Computed values

compound	symmetry	case	experiment	functional	remark	result
CoFe2Ni5	P4/mmm, No. 123	-	-	GGA-PBEsol	-	density of states within about 0.2 eV of the Fermi energy 0.623 states/eV per atom; DOS spin polarization near E_F -53.24 %; maximum site-projected spin moment 2.798 μB
AlCSiTa	R3m, No. 160	-	-	SCAN	-	density of states within about 0.2 eV of the Fermi energy 0.247 states/eV per atom; mean magnitude of the group velocity on the Fermi surface 6.682 10⁵ m/s
Fe2Ni2PdPt3	Pmm2, No. 25	on the lattice of Fe2Co3PdNi2	-	WC	-	density of states within about 0.2 eV of the Fermi energy 0.972 states/eV per atom; DOS spin polarization near E_F -48.51 %; maximum site-projected spin moment 2.891 μB
Al2CCuGe	P3m1, No. 156	-	-	WC	-	density of states within about 0.2 eV of the Fermi energy 0.246 states/eV per atom
B1 SY	-	at 4.5 GPa	SY (Fm-3m) at ambient pressure: melting point 2040 °C	GGA-PBEsol	-	density of states within about 0.2 eV of the Fermi energy 0.416 states/eV per atom; mean magnitude of the group velocity on the Fermi surface 9.395 10⁵ m/s; melting temperature T_m 3060 K
NbSe3TeTi	P3m1, No. 156	+1.5% biaxial strain in the (0001) plane	-	LDA	-	density of states within about 0.2 eV of the Fermi energy 0.980 states/eV per atom
CaO2OsSe	P4/mmm, No. 123	at 12 GPa	-	LDA	doubtful	density of states within about 0.2 eV of the Fermi energy 0.395 states/eV per atom
N5Nb2Ta2Ti	C2/m, No. 12	+1% biaxial strain in the (010) plane	-	GGA-PBEsol	-	density of states within about 0.2 eV of the Fermi energy 0.356 states/eV per atom; strain-induced change in total energy 4.563 meV atom⁻¹; direction-averaged in-plane stress σ_ip (positive for tension) 6.900 GPa
Al3Cu5	P2/m, No. 10	on the lattice of Ni3Cu5	-	GGA-PBE	-	density of states within about 0.2 eV of the Fermi energy 0.212 states/eV per atom
AlCo	Pm-3m, No. 221	on the lattice of SiCo	unstrained AlCo (B2, Pm-3m): Young's modulus 300 GPa (250 K)	GGA-PBEsol	-	density of states within about 0.2 eV of the Fermi energy 0.379 states/eV per atom; arithmetic mean of the Voigt and Reuss shear moduli 158.2 GPa; Young's modulus E in the Hill approximation 395.7 GPa; C11 423.9 GPa; C12 184.9 GPa; C44 190.9 GPa
PdZnAl4	I422	+1.2% biaxial strain in the (100) plane	-	GGA-PBE	-	density of states within about 0.2 eV of the Fermi energy 0.369 states/eV per atom; strain-induced change in total energy 1.729 meV atom⁻¹; direction-averaged in-plane stress σ_ip (positive for tension) 1.199 GPa
Al2C3Ta5	R-3m, No. 166	at 8 GPa	-	AM05	-	density of states within about 0.2 eV of the Fermi energy 0.180 states/eV per atom